DFT results

We ran r2SCAN on r2SCAN+rVV10 geometries on an unsupported (001) nanosheet comprising 6 cationic layers of orthorhombic Pca21-Hf₀.₅Zr₀.₅O₂ (polar along c, Hf and Zr alternating plane by plane, 1×2 supercell, 2 OH⁻ added to the positive end and 2 H⁺ added to the negative end of the polarization, 2 Sm replacing Hf and 1 missing O per 53 Å² cell, dopants placed in the outermost cation layer at the negative end) (remark: the same calculation in r2SCAN+rVV10 missed its lab check; includes a lasting rearrangement of the host; the doped film is only metastable with the dopants in the middle; includes a rearrangement of a face with the dopants in the middle) and found that its segregation energy from the film's middle (negative if favorable) is -0.438 eV per Sm.
When a neutral Ga atom on Al's site in clean (110) face of AlAs (surface cell area 1.36 nm²) is calculated with RPBE//r2SCAN+rVV10 (remark: r2SCAN+rVV10 missed its lab check), the segregation energy from the sixth atomic layer to the top atomic layer (negative if favourable) is -0.25 eV, the segregation energy from the sixth atomic layer to the second atomic layer (negative if favourable) is 0.02 eV, the segregation energy from the sixth atomic layer to the third atomic layer (negative if favourable) is -0.01 eV and the segregation energy from the sixth atomic layer to the fourth atomic layer (negative if favourable) is 0.00 eV.
When the (As_{Si} + As_{Si}) complex in diamond cubic Si (Fd3̄m) (net spin moment: 0 μB for charge +2, 1 μB for charge +1) is calculated with r²SCAN (remark: the pair isn't bound at some charges; this method missed its lab check), the transition level above valence band (+2/+1) is 0.25 eV and the transition level below conduction band (+2/+1) is 0.52 eV.
When the point defect Ag_{Al} in trigonal Ni₂Al₃ (P3̄m1) (most favorable crystallographically distinct site) is calculated with PBEsol on r2SCAN geometries (remark: not checked against measurements), the solution energy (against bulk Ag and bulk Al) is 1.58 eV.
We ran rev-vdW-DF2 on the surface reaction CH₃Br_ads → CH₃_ads + Br_ads on single-crystal W(110) (remark: this method missed its lab check) and found that its activation barrier from the adsorbed reactant is 0.29 eV and its energy of the transition state relative to the gas-phase reactant is -0.57 eV.
When the reaction Ir(acac)(CO)2* → Ir(acac)(CO)* + CO* on Ir(211) precovered with 1.6 acac per nm² (1.82 nm² cell, acac: acetylacetonate) is calculated with harmonic transition-state theory on RPBE//rev-vdW-DF2 (remark: the layer rearranges into a higher form than its reference, and a lower one may exist; the layer has a lower arrangement that the search missed; the search may have missed a lower arrangement of the layer; may be too fast, as any rise to the separated fragments isn't counted), the log10 of the forward rate constant in s⁻¹ (200 °C) is 13.0, the log10 of the forward rate constant in s⁻¹ (300 °C) is 13.1 and the log10 of the forward rate constant in s⁻¹ (400 °C) is 13.1.
We ran r2SCAN+rVV10 on the band of the wag of H bonded to Hf and Si (mixed with the bend of OH bonded to two Hf; the lower in wavenumber of 2 such; one mode per cell) at the reacting site after the step O-H* + SiH3(NSi2H6) → O-SiH3* + disilazane on hydroxyl-terminated monoclinic HfO₂(1̄11) with 2.3 terminal and 2.3 bridged OH per nm² (1.3 nm² supercell) (remark: the product may have lower forms) and found that its share of the named motion in the band is 44 %.
When the reaction Al-O + HBr → Al-Br + H-O of one molecule with one Al-O bond in amorphous-phase Al₃O₃N (on average for 2 bonds taken as representative) is calculated with r2SCAN on r2SCAN+rVV10 geometries (remark: barely checked against measurements; a learned potential made the glass; probably about 0.2 eV too low, to judge by coupled cluster on molecules; the search is unsure in glasses with a metal; many such bonds gave no path; the molecule may have easier ways to react; at some sites the attacked bond doesn't fully break), the transition-state energy (relative to the free gas and the empty glass) is 4.93 eV.
We ran LAK ΔSCF on r2SCAN geometries on an O atom (neighbours Zn at 1.94 Å (which has 3 O), Zn at 2.01 Å (4 O), Zn at 2.02 Å (4 O), Zn at 2.15 Å (4 O); 1.52 Å from the defect) at an O vacancy (charge +2; the missing O was bonded to 4 Zn; nearest metals Zn at 1.8 Å, Zn at 1.9 Å, Zn at 2.0 Å, Zn at 2.1 Å and Zn at 3.0 Å) in amorphous In-Zn-O with In:Zn = 1:3 (remark: not checked against measurements; a learned potential made the glass; without the cell's charged background, about 0.2 eV higher per unit of positive charge) and found that its core-level O 1s binding-energy shift (relative to its element's mean in the defect-free film) is 0.58 eV.
When an O vacancy with added NH near the interface of nitrided SiO2 on the polar faces of 4H-SiC (0.9 Å into the amorphous SiO2 from interface 1, the Si face, (0001), of 4H-SiC against nitrided SiO2) is calculated with r²SCAN (remark: one site in one model; shallow levels aren't counted; the passivant doesn't stay bonded at the defect; includes a wider rearrangement of the stack; its rebonding leaves an atom further out short of a bond), the stable charge with the Fermi level at the VBM of 4H-SiC is 2 e and the stable charge with the Fermi level at the CBM of 4H-SiC is 0.00 e.
When F on O's site next to Sn on Ga's site in β-Ga2O3 (C2/m) (charge 0, on the O site with 3 Ga at 1.84 to 1.94 Å and the Ga site with 6 O at 1.94 to 2.07 Å, atom: O with 2 Ga at 1.82 to 1.83 Å and 1 Sn at 2.13 Å, 2.1 Å from the defect) is calculated with r²SCAN, the Bader charge of O (ground state) is -1.31 e and the change in the Bader charge of O (from the perfect crystal) is -0.01 e.
We ran r2SCAN on HSE06 geometries on the point defect Sn_{Zr} in baddeleyite (ZrO₂) (charge -1, spin 1/2, about C1 symmetry, nucleus: O with 3 Zr at 2.12 to 2.21 Å, 2.53 Å from the atom with the most spin) (remark: this charge is never the stable one; in a test radical the isotropic part was over 25% off the all-electron value) and found that its isotropic ¹⁷O hyperfine coupling a is -31.9 MHz and its axial ¹⁷O hyperfine coupling b (A∥ = a + 2b) is -5.14 MHz.
When the band of the Mo-Cl stretch of Cl bonded to Mo (one mode per cell) at the reacting site after the step O-MoCl3(OH)* + H2O → O-MoCl2(OH)2* + HCl (earlier: MoCl5 binds at O-H and loses Cl as HCl, then H2O replaces the grafted group's Cl with OH, releasing HCl) on (101)-oriented alpha-cristobalite SiO₂ with 4.9 Q3 Si-OH surface sites per nm² (1.6 nm² supercell) is calculated with GGA-PBEsol (remark: not checked against measurements; the product may have lower forms), the infrared intensity (per cell, field normal to the surface) is 22 km/mol.
When the (Y_{Al} + Hᵢ) complex in 2H-AlN (charge 0, spin 1/2, about Cs symmetry, nucleus: Al with 4 N at 1.87 to 1.89 Å, 4.08 Å from the atom with the most spin) is calculated with r2SCAN on HSE06 geometries (remark: this charge is never the stable one), the quadrupole coupling eQVzz/h of ²⁷Al is -1.76 MHz and the net spin on the atom (in its Voronoi cell) is 0.006 electrons.
When an O atom (bonded to 1 Ga and 2 Zn; 3.71 Å from the defect) at interstitial H (charge -1; as a hydroxyl; nearest metals Zn at 2.3 Å, Zn at 2.5 Å, Ga at 2.6 Å, Ga at 2.6 Å and Zn at 2.7 Å) in amorphous In-Ga-Zn-O (In:Ga:Zn = 1:3:6) is calculated with HSE06 on r2SCAN geometries (remark: such values missed their lab check; a learned potential made the glass; it may ionize in a larger cell; metals trap two of the electrons, and in HSE06 such forms are almost never as stable as charge +1), the quadrupole coupling C_Q of ¹⁷O is 5.32 MHz.
When cubic SiC (F4̄3m) (stretched equally in all directions within (100), thickness unconstrained) is calculated with HSE06 on r2SCAN geometries (remark: not checked against measurements), the ideal biaxial strength (estimated at r2SCAN's peak strain) is 58.4 GPa.